orthorhombic AgAu₂Zn in #65; r²SCAN; volume 16.6 Å³/atom
monoclinic Na₃Mg₂SbS₆ in #12; r²SCAN; hole mass (along a) 0.86 m_e; hole mass (along b) 1.0 m_e; hole mass (normal to the ab plane) 6.7 m_e
orthorhombic PbVO₂(SeO₃)F in #61; r²SCAN; calculated band gap 3.01 eV [experimental value: PbVO2(SeO3)F (orthorhombic): band gap = 2.69 eV]
monoclinic AgSnP₂Se₆ in #5; r2SCAN+rVV10; states at the Fermi level 0.38 per eV per atom
BaAgAu2Zn2 in P-3m1; r²SCAN; field gradient Vzz (Ba) -9.61 ×10²¹ V/m²; field gradient's asymmetry (Ba) 0.00; quadrupole coupling size (Ba) 54.9 MHz; highest NQR line (Ba) 27.4 MHz; field gradient Vzz (Ag) 4.29 ×10²¹ V/m²; field gradient's asymmetry (Ag) 0.00
BaSr3Pt in I4mm; r2SCAN+rVV10; mean Bader basin volume (Ba) 44.9 Å³; mean Bader basin volume (Sr) 42.8 Å³; mean Bader basin volume (Pt) 58.4 Å³
Zr4MnCu3 in P4/mmm; r²SCAN; nearest neighbours (Zr–Cu) 2.82 Å; nearest neighbours (Zr–Mn) 2.90 Å
tetragonal Sr₅ZnIn₄ in #123; r²SCAN; states at the Fermi level 0.56 per eV per atom